First-principles data

| Crystal | Symmetry | Functional | Cell volume per atom [Å³/atom] |
|---|---|---|---|
| Y2Sc3Al2N7 | Imm2 | PET-MAD-S 1.6+D3(BJ) (machine-learned potential) | 11 |